| Formula | Symmetry | Functional | Result |
|---|---|---|---|
| K₂SrNp₂O₇ | I4/mmm | r2SCAN shifted to the HSE06 gap | ordinary refractive index at 589 nm 2.00; c-axis refractive index at 589 nm 1.98 |
| LiAgF₆ | R3̄ | r2SCAN shifted to the HSE06 gap | ordinary refractive index at 589 nm 2.11; c-axis refractive index at 589 nm 2.14 |
| Rb2ZnGeS4 | Fddd | r2SCAN+rVV10 shifted to the HSE06 gap | RI at 589 nm (along a) 2.13; n (E ∥ b, λ = 589 nm) 2.01; c-axis refractive index at 589 nm 2.03 |
| CsZnAlAs₂ | Cmme | r2SCAN+rVV10 shifted to the HSE06 gap | RI at 589 nm (along a) 3.11; n (E ∥ b, λ = 589 nm) 2.78; c-axis refractive index at 589 nm 3.17 |
| RbNpVCl₆ | P3̄1c | r2SCAN+U+rVV10 shifted to the HSE06 gap | ordinary refractive index at 589 nm 1.70; c-axis refractive index at 589 nm 1.65 |
| ordered CeTa₀.₅Nb₀.₅N₃ | P2₁/c | r2SCAN shifted to the HSE06 gap | n (E ∥ b, λ = 589 nm) 4.44; real part of the refractive index at 589 nm with the electric field 3° off the a axis 4.81; refractive index (589 nm, nearly ⊥ ab plane) 4.79 |
| ordered AlSeI₀.₅Cl₀.₅ | Cm | r2SCAN+rVV10 shifted to the HSE06 gap | real part of the refractive index at 589 nm with the electric field 55° off the a axis 2.06; n (E ∥ b, λ = 589 nm) 2.15; principal refractive index at 589 nm (axis inclined 28° to c) 2.17 |
| C₁₈H₁₆CoN₆O₂S₂ | P1̄ | r2SCAN+rVV10 shifted to the HSE06 gap | principal refractive index at 589 nm (axis inclined 38° to c) 1.64; real part of the refractive index at 589 nm with the electric field 26° off the a axis 1.83; principal refractive index at 589 nm (axis inclined 54° to c) 2.04 |